Calculated properties

| crystal | space group | system | method | remark | result |
|---|---|---|---|---|---|
| tetragonal TiCrMnC | P4/nmm | (112) surface | PBEsol | - | work function 4.09 eV |
| CsPt2Al | I-42d | (112) surface | r2SCAN | perhaps lowered by a distortion | surface energy 0.08 J/m² |
| trigonal TiZnSn6 | P3 | - | r2SCAN | - | volume 29.8 Å³ per atom |
| monoclinic lithium aluminium hydride | P2_1/c | - | r²SCANh | - | mean energy to give off all its H2 0.50 eV per molecule; mass that it can give off as H2 10.62 % |